1. C16H12CdN10O6 (P-1): r2SCAN+rVV10 nearest-neighbour bond length d(C–H) 1.08 Å, nearest-neighbour bond length d(C–N) 1.17 Å, nearest-neighbour bond length d(O–N) 1.22 Å, C–C nearest-neighbor distance 1.37 Å, nearest-neighbour bond length d(Cd–N) 2.29 Å
2. AuIn3Mg4 (P4/mmm): r²SCAN ρλ product along the least favorable axis 10.8 ×10⁻¹⁶ Ω m²
3. YbPb2P2 (R-3m): HSE06 calculated band gap 0.00 eV
4. Ir3Mg2PtSi4 (P-4m2): r²SCAN stiffness matrix element C11 222 GPa, stiffness matrix element C12 152 GPa, stiffness matrix element C13 139 GPa, stiffness matrix element C33 302 GPa, stiffness matrix element C44 44.1 GPa, stiffness matrix element C66 86.9 GPa